Simulation summary

Q: What does r2SCAN give for a slab model of the (001) surface of Ca₈Mg₂Rh (about 13 Å thick (on the ordered crystal's own axes), with Sr for the outermost Ca)?
A: The density of states within about 0.2 eV of the Fermi energy is 0.939 states/eV per atom.

Q: What does PBEsol give for a (101) slab of tetragonal Mn₅Ti₄W in P4/mmm (11.6 Å film)?
A: The density of states within about 0.2 eV of the Fermi energy is 0.890 states/eV per atom, the DOS spin polarization near EF is -13.74 % and the largest single-site spin moment (m_max) is 3.318 μ_B.

Task: estimate the BEEF-vdW result for a (101̄0) slab of hexagonal Ni₂W in P6/mmm (10.5 Å film).
Answer: density of states within about 0.2 eV of the Fermi energy 1.005 states/eV per atom

Q: What does r2SCAN give for the (110) surface of BaCd2 in Imma (6.6 Å film)?
A: The density of states within about 0.2 eV of the Fermi energy is 0.858 states/eV per atom.

Task: estimate the PBEsol result for the (010) surface of CoNiB in Fdd2 (9.2 Å film).
Answer: density of states within about 0.2 eV of the Fermi energy 1.007 states/eV per atom

Task: estimate the r2SCAN result for tetragonal Cu₂LuSi₂ in I4/mmm.
Answer: density of states within about 0.2 eV of the Fermi energy 0.192 states/eV per atom

Q: What does LDA give for a (110) film of Ca2Pd2In3 (about 8 Å thick (on the ordered crystal's own axes))?
A: The density of states within about 0.2 eV of the Fermi energy is 0.515 states/eV per atom.

Task: estimate the PBEsol result for a slab model of the (010) surface of BaFeO₅Sr₂ (about 12 Å thick (on the ordered crystal's own axes), with Se for the outermost O) (remark: doubtful).
Answer: density of states within about 0.2 eV of the Fermi energy 0.361 states/eV per atom and DOS spin polarization near EF -45.75 %

Q: What does r²SCAN+D3(BJ)-ATM give for tetragonal Pt₄Si₃Sr₂ in I4̄m2?
A: The density of states within about 0.2 eV of the Fermi energy is 0.564 states/eV per atom.

Q: What does PBEsol give for a (001) slab of orthorhombic Nb₈Pd in Fmmm (13.7 Å film)?
A: The density of states within about 0.2 eV of the Fermi energy is 1.135 states/eV per atom.

Q: What does HSE06 give for a (100) slab of tetragonal ordered Zr₀.₇₅Ti₀.₂₅N in I4/mmm (4.5 Å film) (remark: doubtful)?
A: The density of states within about 0.2 eV of the Fermi energy is 0.403 states/eV per atom.

Q: What does rMS-RPBEl give for a (110) slab of tetragonal InNbZr₂ in P4/mmm (12.4 Å film)?
A: The density of states within about 0.2 eV of the Fermi energy is 1.165 states/eV per atom.

Task: estimate the HSE06 result for a slab model of the (110) surface of Hf₃Pd₂Ru (about 9 Å thick, with Pt for the outermost Pd).
Answer: density of states within about 0.2 eV of the Fermi energy 0.623 states/eV per atom

Task: estimate the PBEsol result for a (010) slab of monoclinic Al₂Mg₇Zn₂ in C2/m (8.2 Å film) (remark: doubtful).
Answer: density of states within about 0.2 eV of the Fermi energy 0.408 states/eV per atom

Q: What does PBEsol give for tetragonal B₂CRh₂Th in I4/mmm?
A: The density of states within about 0.2 eV of the Fermi energy is 0.194 states/eV per atom, the polycrystalline shear modulus in the Voigt-Reuss-Hill approximation is 72.67 GPa, the Young's modulus E in the Hill approximation is 197.8 GPa, the single-crystal elastic constant C11 is 343.6 GPa, the single-crystal elastic constant C12 is 191.9 GPa and the single-crystal elastic constant C13 is 175.3 GPa.

Q: What does SOGGA give for a (010) slab of monoclinic Cu₆NiPt in C2/m (9.1 Å film) (remark: doubtful)?
A: The density of states within about 0.2 eV of the Fermi energy is 0.552 states/eV per atom.

Q: What does HSE06 give for a (100) slab of orthorhombic Mg₅Sb in Cmmm (11.1 Å film)?
A: The density of states within about 0.2 eV of the Fermi energy is 0.371 states/eV per atom.

Task: estimate the r2SCAN result for a (101̄0) slab of hexagonal AuCu₅ in P6̄2m (15.6 Å film) (remark: doubtful).
Answer: density of states within about 0.2 eV of the Fermi energy 0.296 states/eV per atom

Task: estimate the PBEsol result for a (010) slab of monoclinic CuLa₃Pt in C2/m (6.1 Å film).
Answer: density of states within about 0.2 eV of the Fermi energy 1.179 states/eV per atom

Task: estimate the r²SCAN+SOC result for the (11-20) surface of Nb3TiC2Ge2 in P3m1 (7.9 Å film).
Answer: density of states within about 0.2 eV of the Fermi energy 0.489 states/eV per atom

Task: estimate the r²SCAN+SOC result for the (110) surface of MgRh2Al in P4/mmm (10.6 Å film).
Answer: density of states within about 0.2 eV of the Fermi energy 0.363 states/eV per atom

Q: What does r2SCAN give for a (112̄0) slab of rhombohedral S₂Sc₃ in R3̄m (5.3 Å film)?
A: The density of states within about 0.2 eV of the Fermi energy is 0.975 states/eV per atom.

Q: What does PBEsol give for a (100) slab of orthorhombic Al₃CuPt₄ in Fmmm (9.9 Å film) (remark: doubtful)?
A: The density of states within about 0.2 eV of the Fermi energy is 0.386 states/eV per atom.

Task: estimate the WC result for a (100) slab of tetragonal In₂Pd in I4/mcm (13.1 Å film).
Answer: density of states within about 0.2 eV of the Fermi energy 0.415 states/eV per atom